Calculated properties

r2SCAN gives Ba2TiTaO6 (space group P4/mmm) a largest atom-resolved magnetic moment of 0.41 Bohr magnetons, a μ_0M of 0.00 T, an abs(P(E_F)) of 0.00 % and an energy change from FM to the most stable non-FM ordering of -19 meV per magnetic atom. r²SCAN+rVV10 predicts that monoclinic Au2(O2)F6 (space group C2, no. 5) (remark: the magnetic order is undecided) has a largest atom-resolved magnetic moment of 0.58 Bohr magnetons, a μ_0M of 0.00 T and an energy change from FM to the most stable non-FM ordering of -4 meV per magnetic atom.